First-principles data

Task: estimate the r2SCAN result for CdPuO4(OH)2 (space group P1).
Answer: distance to the next conduction band 0.77 eV, hole mass 3.9 m_e, hole density of states mass 7.9 m_e, effective density of valence states at 300 K 5.6e+20 per cm³ and distance to the next valence band 0.04 eV

Q: What does r2SCAN give for UTeO6 (space group P21/c)?
A: The distance to the next conduction band is 0.00 eV, the hole mass is 1.8 m_e, the hole density of states mass is 1.6 m_e, the effective density of valence states at 300 K is 5.2e+19 per cm³ and the distance to the next valence band is 0.07 eV.

Task: estimate the r2SCAN result for RbK2PaF8 (space group I-4m2).
Answer: distance to the next conduction band 0.00 eV, hole mass 16 m_e, hole density of states mass 15 m_e, effective density of valence states at 300 K 1.4e+21 per cm³ and distance to the next valence band 0.01 eV

Q: What does r2SCAN give for Na3CeF7 (space group Cm)?
A: The distance to the next conduction band is 0.09 eV, the hole mass is 10 m_e, the hole density of states mass is 19 m_e, the effective density of valence states at 300 K is 2.1e+21 per cm³ and the distance to the next valence band is 0.00 eV.